Simulation summary

When the LaYSbO<sub>2</sub> (100) surface in I4mm (slab thickness = 5.9 Å) is calculated with PBEsol, the work function φ is 3.1 eV.
We ran WC on a sheet of ZrTeS4 and found that its electron affinity χ is 4.9 eV.